Simulation summary

## WMoS4, Sc substituting for Mo in a sheet, 1 in 6
r2SCAN results
work function φ: 5.9 eV

## SnCo, thin (10-10)-oriented layer, ~10 Å thick, outermost Sn replaced by Pb
r2SCAN results
remark: doubtful
work function φ: 4.0 eV

## monoclinic ordered InSbS<sub>1.5</sub>Te<sub>1.5</sub> (Pm, monoclinic), free-standing 2D crystal, number of layers: 1
r2SCAN+D3(BJ) results
remark: doubtful
work function φ: 5.3 eV

## Pt<sub>2</sub>B, thin (010)-oriented layer, ~8 Å thick, outermost Pt replaced by Pd
HSE06 results
remark: doubtful
work function φ: 4.5 eV

## orthorhombic NiFe<sub>2</sub>Te<sub>2</sub> (Ibam, orthorhombic), free-standing 2D crystal, 2 monolayers
HSE06+D3(BJ) results
work function φ: 4.4 eV

## AlCoIr<sub>2</sub>, thin (11-20)-oriented layer, ~8 Å thick, outermost Al replaced by Cu
PBEsol results
work function φ: 4.9 eV

## trigonal V<sub>2</sub>Nb<sub>4</sub>C<sub>3</sub> (P31m, trigonal), (10-10)-oriented surface, d<sub>slab</sub> = 9.1 Å
PBEsol results
work function φ: 3.5 eV

## CuGaGe (F-43m), (110) surface, 6.1 Å film
r2SCAN results
work function φ: 4.7 eV

## hexagonal Pt<sub>2</sub>Co (P-62m, hexagonal), (10-10)-oriented surface, d<sub>slab</sub> = 12.6 Å
HSE06 results
remark: doubtful
work function φ: 5.0 eV

## trigonal MoTaN<sub>2</sub> (P-3m1, trigonal), (11-20)-oriented surface, d<sub>slab</sub> = 5.7 Å
r2SCAN results
work function φ: 3.7 eV

## tetragonal nickel monoselenide (NiSe) (P4<sub>2</sub>/mnm, tetragonal), (100)-oriented surface, d<sub>slab</sub> = 9.6 Å
PBEsol results
work function φ: 5.3 eV

## orthorhombic Ga<sub>4</sub>PtY (Cmcm, orthorhombic), (110)-oriented surface, d<sub>slab</sub> = 8.1 Å
GAM results
work function φ: 3.7 eV

## Ta4Rh, (110) film, about 10 Å thick ({310} on the underlying cubic axes)
HSE06 results
work function φ: 4.0 eV

## hexagonal NiZrGe (P6<sub>3</sub>mc, hexagonal), (10-10)-oriented surface, d<sub>slab</sub> = 14.1 Å
HSEsol results
work function φ: 4.8 eV

## hexagonal PtCaAs (P-6m2, hexagonal), (11-20)-oriented surface, d<sub>slab</sub> = 4.2 Å
HSE06 results
work function φ: 4.0 eV

## tetragonal Al<sub>8</sub>Cr (I4/mmm, tetragonal), (001)-oriented surface, d<sub>slab</sub> = 5.9 Å
HSE06 results
work function φ: 4.5 eV

## tetragonal ZnAuNi<sub>2</sub> (I-4m2, tetragonal), (100)-oriented surface, d<sub>slab</sub> = 7.5 Å
PBEsol results
work function φ: 4.9 eV

## tetragonal AgPd<sub>2</sub>Ti<sub>2</sub> (P4/mbm, tetragonal), (100)-oriented surface, d<sub>slab</sub> = 14.8 Å
HSE06 results
work function φ: 3.9 eV

## tetragonal NiRh<sub>4</sub> (I4/m, tetragonal), (110)-oriented surface, d<sub>slab</sub> = 12.5 Å
PBEsol results
work function φ: 4.8 eV

## hexagonal IrLi<sub>2</sub>Si<sub>3</sub> (P6<sub>3</sub>/mmc, hexagonal), (10-10)-oriented surface, d<sub>slab</sub> = 8.6 Å
PBEsol results
work function φ: 3.9 eV

## rhombohedral AlInTe<sub>3</sub> (R3m, rhombohedral), free-standing 2D crystal, number of layers: 1
HSE06+D3(BJ) results
remark: doubtful
work function φ: 5.5 eV

## tetragonal Al<sub>5</sub>Co<sub>4</sub>V (P4/mmm, tetragonal), (110)-oriented surface, d<sub>slab</sub> = 7.9 Å
r2SCAN+rVV10 results
work function φ: 4.8 eV

## tetragonal AlHfC<sub>2</sub> (P4/mmm, tetragonal), (110)-oriented surface, d<sub>slab</sub> = 11.3 Å
r2SCAN results
work function φ: 4.3 eV

## triclinic SnInSe<sub>3</sub> (P-1, triclinic), (001)-oriented surface, d<sub>slab</sub> = 21.6 Å
LDA results
work function φ: 5.4 eV

## tetragonal disilicon carbide (Si<sub>2</sub>C) (I-4m2, tetragonal), (100)-oriented surface, d<sub>slab</sub> = 9.7 Å
MS0 results
remark: doubtful: the k-mesh, or the interpolation on it, may be too coarse
work function φ: 4.6 eV

## orthorhombic Pd<sub>4</sub>Pt<sub>3</sub>Hf (Immm, orthorhombic), (010)-oriented surface, d<sub>slab</sub> = 6.0 Å
r2SCAN results
work function φ: 4.9 eV

## PtNb<sub>2</sub>, thin (101)-oriented layer, ~12 Å thick, outermost Nb replaced by Hf
PBEsol results
work function φ: 4.0 eV

## AgPt<sub>4</sub>, thin (101)-oriented layer, t<sub>film</sub> ≈ 10 Å, surface ∥ parent {531}_cubic, outermost Pt → Pd
HISS results
work function φ: 4.8 eV

## Ti2PdCu2Zn2 (R-3m), (10-11) surface, 10.8 Å film
HISS results
remark: doubtful
work function φ: 3.7 eV

## half-Heusler LuPtSb (F-43m), (110) surface, 9.1 Å film
r2SCAN results
remark: doubtful
work function φ: 3.7 eV

## RuRhAl2 (Fm-3m), (110) surface, 10.5 Å film
HSE06 results
work function φ: 4.8 eV

## orthorhombic Al<sub>2</sub>NiSc (Cmcm, orthorhombic), (001)-oriented surface, d<sub>slab</sub> = 13.3 Å
HSE06 results
work function φ: 4.0 eV